r²SCAN+rVV10 predicts that CsInSe<sub>2</sub> (I4/mcm) has a mass that the first step gives off as Se of 9.7 %.